Calculated properties

HSE predicts that orthorhombic In<sub>2</sub>Mn<sub>3</sub>Ti<sub>6</sub>Tl (No. 65) has a formation energy from the elements of 0.14 eV/atom.
TPSS predicts that tetragonal Au<sub>2</sub>MgSnSr (No. 119) (remark: doubtful: it includes the strain energy of another functional's geometry) has a formation energy from the elements of -0.58 eV/atom.